Cu2Sb (P4/nmm) by PBEsol -> density of states within about 0.4 eV of the Fermi level 0.294 states/eV per atom
CuO2Sn (P4mm), Cd at the Cu position, site fraction 1/8 by PBE+D3(BJ) (remark: doubtful) -> density of states within about 0.4 eV of the Fermi level 0.358 states/eV per atom